Computed values

r2SCAN+rVV10 predicts that NiIrGe2 (P21/c) has a magnetic moment per atom of 0.00 μB/atom.
r2SCAN predicts that orthorhombic H4 K2 Zn1 (Pnma) has a K$_{0}$ of 19 GPa.
HSE06, as a correction to r2SCAN+rVV10 gives the (0001) trigonal Mg1 Ni1 O3 surface (P-31c) an ionization potential from the HSE06 hybrid functional of 9.28 eV and an EA (HSE06, most stable surface) of 6.55 eV.
r2SCAN+rVV10 gives tetragonal O5 Si1 W1 (I4/m) a formation energy per atom of -2.55 eV per atom.
G0W0 with spin-orbit coupling predicts that orthorhombic Ba1 O6 V2 W1 (Amm2) has a computed electronic band gap of 1.47 eV.
HSE06 gives rhombohedral Al1 Ga1 La2 O6 (R-3) a volume of 11.3 A^3/atom.
r2SCAN gives orthorhombic Al1 La2 P3 (Pnma) a volume of 23.5 A^3/atom.
r2SCAN+rVV10 predicts that the (1 1 1) monoclinic F8 Ni1 Pd1 surface (C2) (spin-restricted) (remark: may be polar) has a surface energy of 0.91 J m-2.
r2SCAN predicts that hexagonal Nb1 Si1 W1 (P-62m) has a volume of 15.4 A^3/atom.
r2SCAN gives rhombohedral N4 Ti1 V1 Zr2 (R-3m) a min(E$_{non}$-FM) − E$_{FM}$ of -223 meV per magnetic atom.
r2SCAN gives Ni5SnSi (P4/mmm) a modulus of rigidity of 82 GPa and a Young modulus of 216 GPa.
r2SCAN gives Hg3MoTe2 (P-6m2) a ρ$_{calc}$ of 9.33 g/cm³ and an atomization energy per atom of 2.07 eV per atom.
the study of a defect (r2SCAN, against HSE06's band edges, with one trapped carrier's self-interaction removed) gives P on S's site in Be2SeS (I-42d) a defect formation enthalpy at mid-gap E$_{F}$ under the growth conditions most favourable to the defect of 0.66 eV.
r2SCAN predicts that tetragonal Cu2 Ga7 Ti1 (I4/mmm) has a magnetic moment per atom of 0.00 μB/atom.
r2SCAN predicts that the (20-21) hexagonal Fe6 Ge2 P1 surface (P-62m) has a work function of 4.53 eV.
r2SCAN+rVV10 predicts that cubic Mg15 O16 Zn1 (Im-3m) has a modulus of rigidity of 133 GPa and a Young modulus of 317 GPa.
r2SCAN gives a neutral missing O atom in orthorhombic Bi1 O4 Re1 (Cmcm) a ΔM$_{tot}$ per vacancy of 0.00 μ_B.
r2SCAN+rVV10 predicts that trigonal Al7 As9 Ga2 (P3m1) has a volume of 22.7 A^3/atom.
r2SCAN gives the (0 0 1) monoclinic Cu1 P15 surface (P2$_{1}$/m) a surface energy of 0.02 J m-2.
r2SCAN predicts that orthorhombic Li1 Na3 O2 (Ibam) has a computed electronic band gap of 3.08 eV.
HSEsol gives monoclinic Br24 Li6 Sn8 Tl1 (C2) a formation energy per atom of -1.03 eV per atom.
HSE06 predicts that monoclinic Cu4 Mg3 O8 Te1 (C2/m) has a computed E$_{gap}$ with SO coupling of 1.69 eV, a ρ$_{calc}$ of 5.05 g/cm³ and an energy above the lowest-energy combination of other phases of 44 meV atom⁻¹.
r2SCAN+rVV10 predicts that monoclinic Sb1 Te26 Tm16 (C2) has a formation energy per atom of -1.50 eV per atom.
r2SCAN+rVV10 gives monoclinic Hg8 Mg2 S9 Se1 (C2) a ρ$_{calc}$ of 7.37 g/cm³, an energy above the lowest-energy combination of other phases of 44 meV atom⁻¹ and an atomization energy per atom of 2.49 eV per atom.